Crystal, Symmetry, Case, Functional, Remark, Result
NbSeSCl2, P-1, -, vdW-DF3-opt2, -, ρ 4.02 g cm⁻³; E_compound − E_competing phases 0 meV/atom
C4S4F6, P-1, -, r²SCAN+D4, -, cell volume per atom 16.1 A^3/atom
K2RuTaO6, P4/mmm, -, HSE06, -, E_form -1.94 eV/atom
Lu2OSe2, P2_1/m, -, r²SCAN+rVV10, -, cell volume per atom 21.2 A^3/atom
MoPt2Zn, Pmma, no spin, r2SCAN, -, E_form -0.43 eV/atom
AlTlCsF5, P-6m2, -, r2SCAN, -, magnetic moment per atom 0.00 Bohr magnetons per atom
Mn3Ni2F10, C2/m, -, PBE, -, cell volume per atom 12.4 A^3/atom
Rh4La2P3, I-4m2, -, r2SCAN, -, E_form -1.24 eV/atom
PbSr2TeO6, C2/m, -, DD-r²SCANH with spin-orbit coupling, -, computed band gap 3.90 eV
NiPdCl4, P21/m, -, r²SCAN+U+rVV10, -, E_form -0.76 eV/atom
UPa2Th, I4/mmm, -, r2SCAN, -, E_form 0.17 eV/atom
MgMn4Al8, I4/mmm, -, r2SCAN, the magnetic order is undecided, magnetic moment per atom 0.00 Bohr magnetons per atom
BeMgC, P6_3/mmc, -, r²SCAN+rVV10, -, E_form 0.02 eV/atom
ThCaF6, Fm-3m, -, HSE06, -, cell volume per atom 22.7 A^3/atom
monoclinic SnCu2S3, -, -, mBJ, -, computed mBJ band gap indirectness (E_dir − E_g) 0.00 eV
NbFeLi3O5, C2/c, -, r²SCAN+U, -, smaller of the donor d-orbital contribution to the VBM and the acceptor d-orbital contribution to the CBM 68 %